Calculations on the (001) surface of Mn3As in Cmcm (ending in Mn3As over Mn3As) with r²SCAN yield a moment within spheres of topmost atoms (Mn) of 4.08 μB. Calculations on the (10-1) surface of Ca2FeSbO6 in P21/c (ending in 2 O over O) with r²SCAN+U yield a moment within spheres of topmost atoms (Fe) of 3.68 μB.